rhombohedral Li1 Sb1 Te2 (space group R-3m, #166) / hybrid DFT (HSE06) / formation enthalpy -0.5 eV/atom
tetragonal Al1 Pt2 W1 (space group P4/mmm, #123), on the lattice of WRh2Al / PBEsol+SOC / near-Fermi-level density of states (DOS, window half-width ≈ 0.2 eV) 0.663 states/eV per atom / mean Fermi velocity ⟨vF⟩ 3.917 10⁵ m/s
monoclinic Ba2 Pb1 S2 Sr1 Te2 (space group P2/m, #10) / AM05 (remark: doubtful: it includes the strain energy of another functional's geometry) / formation enthalpy -1.5 eV/atom
Mn4Al3Si (space group P4/mmm), +0.75% biaxial strain in the (001) plane / MACE-MPA-0 (machine-learned potential) (remark: doubtful: it relaxed to a cell whose proportions differ from the given one's by over 8%) / lowest Γ-point phonon frequency excluding acoustic modes (imaginary reported as negative) 98.05 cm⁻¹
orthorhombic Lu3 Nb1 O7 (space group Cmcm, #63) / DFT (r2SCAN) / formation enthalpy -3.6 eV/atom
monoclinic Ag1 Cd1 Cs1 O2 (space group C2/m, #12) / DFT-PBEsol / formation enthalpy -0.7 eV/atom
B1 hafnium nitride, +1% biaxial strain in the (111) plane / DFT (r2SCAN) / unit-cell edge length a 4.543 Å / ρ_calc 13.64 g/cm^3 / ⟨dNN⟩ 2.272 Å / d_min(Hf–first shell) 2.272 Å / longest Hf bond length in the first coordination shell 2.272 Å / ε⊥ (normal to the (111) plane) -0.823 %; vs lab value: unstrained HfN (B1 (NaCl), Fm-3m): a = 4.524 Å; unstrained HfN (Fm-3m): density = 13.8 g/cm³
rhombohedral Al2 Ga1 Lu2 N5 (space group R-3m, #166), -3.6% uniaxial strain along [1-100], other dimensions held / hybrid DFT (HSE06) / calculated energy band gap 1.9 eV
monoclinic ordered Mg0.25Zn0.75S (space group C2/m, #12) / hybrid DFT (HSE06) / formation enthalpy -0.9 eV/atom
tetragonal Al2 Ge1 Mg1 N4 (space group I-42m, #121) / DFT (r2SCAN) / GH 109.9 GPa / E_Hill 276.4 GPa / elastic stiffness c11 280.8 GPa / elastic stiffness c12 135.8 GPa / elastic stiffness c13 155.7 GPa
HgCd6SeTe6 (space group R3m) / PET-OMat-S+D3(BJ) (machine-learned potential) / atomic volume 34 A^3/atom
monoclinic Ge1 Li1 Na1 Se4 Zn1 (space group Pc, #7) / PET-OMat-S (machine-learned potential) / atomic volume 26 A^3/atom
LaScSb (space group I4/mmm) / DFT-PBEsol / lowest Γ-point phonon frequency excluding acoustic modes (imaginary reported as negative) 70.37 cm⁻¹
orthorhombic ordered BaMgSi0.5Ge0.5 (space group Pmc21, #26) / DFT (r2SCAN) (remark: doubtful: the gap is so narrow that the bands may be inverted) / orientationally averaged effective hole mass (harmonic average) 0.235 m_0
Yb2ScInO (space group P4/mmm) / BEEF-vdW / atomic volume 21 A^3/atom
trigonal Cd1 Se3 Zn2 (space group P3m1, #156) / DFT (r2SCAN) / atomic volume 25 A^3/atom
hexagonal ordered Cs2NaAs0.5P0.5 (space group P-6m2, #187) / DFT (r2SCAN) (remark: without LO-TO splitting) / highest Γ-point phonon frequency 160 cm⁻¹
double perovskite Cs2NaInBr6 / MS-B86bl / atomic volume 38 A^3/atom
Be2Zn2Te3Se (space group C2) / DFT-PBEsol / polycrystalline longitudinal sound velocity 4.351 km/s / shear sound speed (polycrystalline) 2.469 km/s / Debye temperature from elastic wave velocities 285.9 K
orthorhombic In5 Sb3 Te3 (space group Pmm2, #25) / DFT-PBEsol / atomic volume 35 A^3/atom
tetragonal Al1 Ga1 Mg1 (space group I4mm, #107) / rev-vdW-DF2 / atomic volume 19 A^3/atom
monoclinic ordered Al0.5In1.5S2Se (space group Cm, #8) / hybrid DFT (HSE06) / calculated energy band gap 2.8 eV
Cs2GeF2Cl4 (space group I4/mmm) / DFT (LDA) / calculated minimum vertical band gap 2.916 eV
orthorhombic Al2 Co9 Ga1 (space group Immm, #71) / DFT (r2SCAN) / bulk modulus 185 GPa
TaWTiRu (space group F-43m) / DFT (LDA) (remark: without LO-TO splitting) / highest Γ-point phonon frequency 293 cm⁻¹
monoclinic Al4 N3 Sb1 (space group P21, #4) / DFT-PBEsol (remark: without LO-TO splitting) / highest Γ-point phonon frequency 891 cm⁻¹
monoclinic Ba2 Sn1 Te3 (space group C2/m, #12) / DFT-PBEsol / atomic volume 38 A^3/atom
tetragonal Cu4 Fe1 S4 (space group I-42m, #121), +3% uniaxial strain along [001], other dimensions held / DFT-PBEsol / near-Fermi-level density of states (DOS, window half-width ≈ 0.2 eV) 0.350 states/eV per atom / spin polarization near the Fermi level 90.69 % / largest local spin magnetic moment μ_spin 2.941 Bohr magnetons / strain energy Es 5.538 meV per atom / uniaxial stress (+ tensile, − compressive) 3.566 GPa
tetragonal Ag1 Hf2 Pd3 (space group P4mm, #99), +1% uniaxial strain along [001] / DFT (r2SCAN) (remark: without LO-TO splitting) / highest Γ-point phonon frequency 182 cm⁻¹
cubic Co1 Fe1 Rh1 Si1 (space group F-43m, #216), -2% uniaxial strain along [001] / DFT (r2SCAN) / magnetic moment per atom 1.4 Bohr magnetons per atom
rhombohedral Mg1 P2 Rb4 (space group R-3m, #166) / BEEF-vdW / formation enthalpy -0.3 eV/atom
tetragonal Ag1 Cu1 S2 Tl2 (space group P-4m2, #115) / HISS / calculated energy band gap 1.2 eV